{"compound": "BaCuSi", "space_group": "P-6m2", "system": "(11-20) surface, 10.3 Å film", "method": "r2SCAN", "mean density of states in a window of roughly ±0.2 eV centred on EF [states/eV per atom]": 0.723}